{"compound": "BiCsSe2", "space_group": "R-3m", "method": "r2SCAN", "elastic stiffness constant C33 [GPa]": 63.27, "elastic stiffness constant C44 [GPa]": 22.26, "Poisson's ratio (Hill)": 0.264, "longitudinal sound speed in the polycrystalline material [km/s]": 3.157, "transverse wave speed cT in a polycrystalline solid [km/s]": 1.788, "Debye temperature derived from elastic moduli [K]": 182.2}
{"compound": "La2Sb4O8BrCl", "space_group": "I4/mmm", "method": "PBEsol", "elastic stiffness constant C33 [GPa]": 91.46, "elastic stiffness constant C44 [GPa]": 17.11, "Poisson's ratio (Hill)": 0.296, "longitudinal sound speed in the polycrystalline material [km/s]": 4.409, "transverse wave speed cT in a polycrystalline solid [km/s]": 2.371, "Debye temperature derived from elastic moduli [K]": 309.4}
{"compound": "BaSrCl4", "space_group": "P4/mmm, #123", "method": "LDA", "elastic stiffness constant C33 [GPa]": 78.91, "elastic stiffness constant C44 [GPa]": 12.33, "Poisson's ratio (Hill)": 0.350, "longitudinal sound speed in the polycrystalline material [km/s]": 4.351, "transverse wave speed cT in a polycrystalline solid [km/s]": 2.090, "Debye temperature derived from elastic moduli [K]": 230.9}
{"compound": "Ruddlesden-Popper Sr2HfO4", "space_group": "I4/mmm, #139", "method": "PBEsol", "elastic stiffness constant C33 [GPa]": 249.7, "elastic stiffness constant C44 [GPa]": 62.90, "Poisson's ratio (Hill)": 0.262, "longitudinal sound speed in the polycrystalline material [km/s]": 5.968, "transverse wave speed cT in a polycrystalline solid [km/s]": 3.392, "Debye temperature derived from elastic moduli [K]": 455.3}
{"compound": "MgHgSe2", "space_group": "P-6m2", "method": "PBEsol", "elastic stiffness constant C33 [GPa]": 67.59, "elastic stiffness constant C44 [GPa]": 15.67, "Poisson's ratio (Hill)": 0.389, "longitudinal sound speed in the polycrystalline material [km/s]": 3.417, "transverse wave speed cT in a polycrystalline solid [km/s]": 1.456, "Debye temperature derived from elastic moduli [K]": 164.5}
{"compound": "Sr4BaO5", "space_group": "I4/m, #87", "method": "PBEsol", "elastic stiffness constant C33 [GPa]": 170.1, "elastic stiffness constant C44 [GPa]": 48.88, "Poisson's ratio (Hill)": 0.251, "longitudinal sound speed in the polycrystalline material [km/s]": 5.487, "transverse wave speed cT in a polycrystalline solid [km/s]": 3.165, "Debye temperature derived from elastic moduli [K]": 401.6}
{"compound": "TlLuTe2", "space_group": "P63/mmc", "system": "on the lattice of CsLuTe2", "method": "PBEsol", "elastic stiffness constant C33 [GPa]": 35.94, "elastic stiffness constant C44 [GPa]": 8.07, "Poisson's ratio (Hill)": 0.210, "longitudinal sound speed in the polycrystalline material [km/s]": 2.162, "transverse wave speed cT in a polycrystalline solid [km/s]": 1.310, "Debye temperature derived from elastic moduli [K]": 130.0}
{"compound": "IrRu8", "space_group": "I4/mmm, #139", "method": "PBEsol", "elastic stiffness constant C33 [GPa]": 550.7, "elastic stiffness constant C44 [GPa]": 281.7, "Poisson's ratio (Hill)": 0.239, "longitudinal sound speed in the polycrystalline material [km/s]": 6.839, "transverse wave speed cT in a polycrystalline solid [km/s]": 4.006, "Debye temperature derived from elastic moduli [K]": 556.2}
{"compound": "SrLa2HfO6", "space_group": "R-3, #148", "method": "HSE06", "elastic stiffness constant C33 [GPa]": 152.2, "elastic stiffness constant C44 [GPa]": 46.12, "Poisson's ratio (Hill)": 0.266, "longitudinal sound speed in the polycrystalline material [km/s]": 5.088, "transverse wave speed cT in a polycrystalline solid [km/s]": 2.873, "Debye temperature derived from elastic moduli [K]": 378.9}
{"compound": "ScNi3Ga2", "space_group": "P63/mmc, #194", "method": "PBEsol", "elastic stiffness constant C33 [GPa]": 210.7, "elastic stiffness constant C44 [GPa]": 65.06, "Poisson's ratio (Hill)": 0.298, "longitudinal sound speed in the polycrystalline material [km/s]": 5.669, "transverse wave speed cT in a polycrystalline solid [km/s]": 3.039, "Debye temperature derived from elastic moduli [K]": 427.5}
{"compound": "Ta4Cr2C3", "space_group": "P3m1, #156", "method": "HSE06", "elastic stiffness constant C33 [GPa]": 519.4, "elastic stiffness constant C44 [GPa]": 108.8, "Poisson's ratio (Hill)": 0.269, "longitudinal sound speed in the polycrystalline material [km/s]": 6.023, "transverse wave speed cT in a polycrystalline solid [km/s]": 3.384, "Debye temperature derived from elastic moduli [K]": 485.2}
{"compound": "Hf6NO", "space_group": "R-3", "method": "r2SCAN", "elastic stiffness constant C33 [GPa]": 276.0, "elastic stiffness constant C44 [GPa]": 102.8, "Poisson's ratio (Hill)": 0.264, "longitudinal sound speed in the polycrystalline material [km/s]": 4.581, "transverse wave speed cT in a polycrystalline solid [km/s]": 2.595, "Debye temperature derived from elastic moduli [K]": 332.5}